Calculated properties

rhombohedral MgCdZn₂O₄ in R3m / PBEsol / harmonic average of the effective mass of holes over crystal directions: 0.395 m₀
tetragonal LaCoNb₂O₇Cl in P4/mmm / PET-OMat-S (machine-learned potential) / compression modulus: 135 GPa
tetragonal Hf₂MoPb in P4/mmm / r2SCAN / Debye temperature from elastic wave velocities: 234.8 K
CuAuAl2Se4 in I-4, at 2 GPa / r2SCAN / computed band-gap energy: 1.2 eV